First-principles data

formula; case; method; remark; equilibrium defect charge for any Fermi-level position within the band gap of monolayer WSe2 [e]
an O vacancy with added 2 F near the interface of amorphous HfO2 on monolayer WSe2; 2.0 Å into the amorphous HfO2 from interface 1; r2SCAN+rVV10; "one site in one model; shallow levels aren't counted"; 0.00